{"compound": "Sr2ZrRuO6", "space_group": "I4/m, no. 87", "system": "+3.6% (001) biaxial strain, out-of-plane dimension fixed", "method": "DFT-r2SCAN", "net spin moment [μB per atom]": 0.20}
{"compound": "MnSe", "space_group": "Fm-3m, no. 225", "system": "using the MnS cell parameters", "method": "DFT-PBE", "net spin moment [μB per atom]": 2.10}
{"compound": "tetragonal Mn2Sb", "space_group": "P4/nmm, no. 129", "system": "-2.4% (001) biaxial strain, out-of-plane dimension fixed", "experiment": "unstrained Mn2Sb (tetragonal, P4/nmm): saturation moment per atom 0.627 μB", "method": "DFT-PBE", "net spin moment [μB per atom]": 0.00}
{"compound": "double perovskite LiLa2RuO6", "method": "vdW-DF2", "net spin moment [μB per atom]": 0.30}
{"compound": "CoNi2As3", "space_group": "Cmc21, no. 36", "method": "DFT-PBE", "net spin moment [μB per atom]": 0.00}
{"compound": "V2O2Te", "space_group": "I41md, no. 109", "method": "DFT-PBEsol", "net spin moment [μB per atom]": 0.56}
{"compound": "K4V2O5", "space_group": "C2/c, no. 15", "method": "PBE+U", "net spin moment [μB per atom]": 0.00}
{"compound": "rutile FeF2", "experiment": "FeF2 (amorphous): saturation moment per atom 1.3 μB (film, approximate; saturated at high field, below 21 K, magnetization)", "method": "PBE+U", "remark": "not the ground state", "net spin moment [μB per atom]": 1.33}